formula  symmetry  system  theory  result
orthorhombic MnSr<sub>2</sub>O<sub>3</sub>  Immm, #71  uniaxial [010] strain of +1%  r2SCAN  density of states within about 0.2 eV of the Fermi energy 0.101 states/eV per atom; spin polarization P close to the Fermi level 5.13 %; largest atomic spin magnetic moment 3.236 μB; energy relative to the unstrained structure 0.852 meV per atom; stress along the uniaxial loading direction (positive for tension) 1.980 GPa
tetragonal PdBa<sub>2</sub>H<sub>4</sub>  I4/mmm, #139  -  LAK  electron band mass 0.62 m_0